Simulation summary

Task: estimate the Ziman's formula (on r2SCAN's electron-phonon coupling, with PBEsol's spin-orbit correction) result for TaV2C2 (R-3m).
Answer: r2SCAN phonon-limited temperature coefficient of resistivity α at room temperature with any correction for spin-orbit coupling 0.457 % per K

Task: estimate the r2SCAN+rVV10 result for the (0001) surface of HoRh3Ge7 (R-3c).
Answer: work function Φ 4.3 eV

Q: What does r2SCAN meta-GGA give for Mn2Ni (Immm)?
A: The net spin moment is 0.0 μ_B/atom.

Q: What does strained cells' stresses (r2SCAN) give for KGe (I41/acd)?
A: The P-wave modulus (AMSET input) is 32 GPa.

Q: What does r2SCAN+D4 give for Y2SeCl2 (R-3m)?
A: The enthalpy of formation is -2.2 eV per atom.

Task: estimate the r2SCAN meta-GGA result for 5H-CaAlSi (P-6m2).
Answer: V/N 22 Å³/atom

Task: estimate the HSEsol result for Cu2AlBS4 (I-4).
Answer: optical dielectric constant 6.19, lowest optical phonon frequency ω_opt(Γ) 90 1/cm and wavenumber of the highest vibrational mode at the Brillouin zone center with TO–LO splitting 679 1/cm

Task: estimate the r2SCAN+rVV10 result for the (210) surface of TeF6 (Pnma).
Answer: surface energy σ 0.1 J/m2

Q: What does r2SCAN+rVV10 give for the (0001) surface of HfGeO3 (R-3)?
A: The surface energy σ is 0.1 J/m2.

Task: estimate the r2SCAN+rVV10 result for AgInSeS (Cc).
Answer: bulk elastic modulus 52 GPa

Task: estimate the r2SCAN meta-GGA result for KDyTe2 (R-3m).
Answer: crystallographic density Dx 5.34 g/cm³ and energy above the convex hull of competing phases -151 meV/atom

Q: What does r2SCAN meta-GGA give for LaIn3N4 (Cm)?
A: The enthalpy of formation is -0.4 eV per atom.